monoclinic InGaZnO$_4$ (P2/m), N–vacancy complex (N$_{O}$–V$_{O}$), ordered rows of Ga and Zn, defect charge -1, C1 point symmetry by r2SCAN → mean separation of the defect's nitrogen atom from 2 neighbouring gallium atoms 1.880 Å, net integrated spin magnetization 0 μB
beta-Ga$_2$O$_3$ (C2/m), N–Ga complex (N$_{O}$–Ga$_{i}$), defect charge +2, O site with CN = 3 and Ga site with CN = 4, C1 (pseudo-Cs) symmetry by PBEsol at r²SCAN's lattice → mean separation of the defect's nitrogen atom from 2 neighbouring gallium atoms 1.832 Å